| compound | system | functional | remark | chemical shift ΔE$_b$ of the oxygen 1s binding energy relative to oxygen bonded to molybdenum in MoO$_2$Cl$_2$ vapour [eV] |
|---|---|---|---|---|
| clean hexagonal La$_2$O$_3$(0001) | O atom (bonded to Mo, and to La of the surface; one of 2 alike) of intact adsorbed MoO2Cl2, at a coverage of 0.83/nm² | PBEsol ΔSCF on r²SCAN+rVV10 geometries | not checked against measurements; a little less sure, as it converged slowly | -2.97 |